compound	space group	case	theory	remark	energy relative to the unstrained structure [meV/atom]
Ga4N3As	P3m1, no. 156	+3% biaxial strain parallel to (10-10), zero out-of-plane strain	r2SCAN+D3(BJ)-ATM	doubtful	23.32